r2SCAN run on NaBiW2Se8 (C2/m) finished: atomic volume = 27 Å³ per atom
PBEsol run on Ni2CuAl6 (Immm) finished: electronic DOS in a window of about ±0.2 eV centered on the Fermi energy = 0.383 states/eV per atom
PBEsol run on Hf2ZrTiO8 (P-42m), under biaxial strain of -1% in the (001) plane finished: calculated minimum direct band gap = 3.417 eV
PBEsol run on LaY2Lu3O9 (Cm) finished: ΔE_f = -3.6 eV/atom
PET-OMat-S (machine-learned potential) run on Rh4Co4Hg4Al3Ga (P-43m), at 1.5 GPa finished: atomic volume = 15 Å³ per atom
HSE06+D3(BJ) run on C4H20B4Cl2N2O6 (P-1), pressure: 3 GPa finished: calculated minimum direct band gap = 5.334 eV, Voigt–Reuss–Hill shear modulus = 9.21 GPa, VRH-averaged elastic modulus E = 25.03 GPa, Poisson's ratio ν_H in the Hill approximation = 0.359
HSE06 run on InGa4Al2Sb7 (R3m), under biaxial strain of -1.5% in the (0001) plane finished: calculated bandgap energy = 0.7 eV
LAK run on Zn2Cd2S2SeTe (Aem2) (remark: doubtful) finished: direction-averaged hole mass m_h (harmonic mean) = 0.492 mₑ
LDA run on Ru2As3P (Pm) finished: effective mass of electrons = 0.71 mₑ
LDA run on Sr2IrPtGa4 (Amm2), -0.75% biaxial strain in the (001) plane finished: electronic DOS in a window of about ±0.2 eV centered on the Fermi energy = 0.457 states/eV per atom
r²SCAN+D3(BJ) run on CH7F5N6O2S (P-1) finished: maximum distance from O to its first-shell neighbors = 1.257 Å
HSE06+D3 run on Ga3Se2S (P3m1), +1.5% (0001) biaxial strain, out-of-plane dimension fixed finished: calculated minimum direct band gap = 1.657 eV, direction-averaged hole mass m_h (harmonic mean) = 0.449 mₑ, ΔE vs. the undeformed cell = 3.811 meV/atom, mean in-plane stress (negative in compression) = 1.883 GPa
r2SCAN run on Pb7S3Se3Te (R3m), under biaxial strain of +1% in the (0001) plane finished: atomic volume = 29 Å³ per atom
PBEsol run on Rb4Mg2SnSi (Amm2) finished: atomic volume = 39 Å³ per atom
LMBJ run on cubic double perovskite strontium aluminum niobate (remark: doubtful) finished: direction-averaged hole mass m_h (harmonic mean) = 1.327 mₑ
r2SCAN run on YHf4Co5 (P4/mmm) finished: electronic DOS in a window of about ±0.2 eV centered on the Fermi energy = 0.898 states/eV per atom